Heusler YPd2Sn, spin-orbit: if heavy | Eliashberg theory (on r2SCAN's linear response, with PBEsol's spin-orbit correction) | r2SCAN superconducting transition temperature from isotropic Eliashberg theory including any spin-orbit correction 6.3 K | anisotropic Eliashberg Tc (r2SCAN, with any spin-orbit correction) 6.4 K | electron-phonon coupling strength from r²SCAN with any correction for spin-orbit interaction 2.01 | logarithmic average phonon frequency ω_log in r2SCAN, including any spin-orbit correction 3.5 meV | electronic heat capacity coefficient calculated with r2SCAN, after any correction for spin-orbit interaction 12.92 mJ/(mol K²) | r2SCAN London penetration depth λL in the clean limit, including any SOC correction 76 nm
TiNb4Al intermetallic [P4/mmm, no. 123], spin-orbit: if heavy | isotropic Eliashberg theory in r2SCAN | r2SCAN superconducting transition temperature from isotropic Eliashberg theory including any spin-orbit correction 9.1 K
NaLi2C12 (sodium lithium carbide) [P6/mmm, no. 191], spin-orbit: if heavy | isotropic Eliashberg theory in r2SCAN | r2SCAN superconducting transition temperature from isotropic Eliashberg theory including any spin-orbit correction 0.8 K
La3Sb2S [P-3m1, no. 164], spin-orbit: if heavy | Eliashberg theory (on r2SCAN's linear response, with PBEsol's spin-orbit correction) | r2SCAN superconducting transition temperature from isotropic Eliashberg theory including any spin-orbit correction 0.0 K | anisotropic Eliashberg Tc (r2SCAN, with any spin-orbit correction) 0.0 K | electron-phonon coupling strength from r²SCAN with any correction for spin-orbit interaction 0.29 | logarithmic average phonon frequency ω_log in r2SCAN, including any spin-orbit correction 13.6 meV | electronic heat capacity coefficient calculated with r2SCAN, after any correction for spin-orbit interaction 6.63 mJ/(mol K²) | electron–phonon coupling constant times mean square phonon energy 69 meV²